Calculated properties

- PbZnTe2 [P3m1]: LDA c44 7.69 GPa, Poisson's ratio (Voigt–Reuss–Hill average) 0.301
- HfMo3Ga2C2 [P3m1]: WC density of states within about 0.2 eV of the Fermi energy 0.463 states/eV per atom